Simulation summary

crystal & case & functional & Wiberg bond order of the Pb–O bond to the ligand & Wiberg bond order from Pb to the ligand's OH & Pb–hydroxido Wiberg BO \\
\hline
[Pb(HO$_2$)(H$_2$O$_2$)(OH)] dissolved in water & distorted trigonal pyramidal, singlet, ligand bound by 1 O and 1 OH, protonated at O ×2 and coordinated O; ligand, in any protonation state: peroxide & ωB97M-V/SMD//B3LYP-D4 with no outer waters & 0.50 & 0.17 & 0.51 \\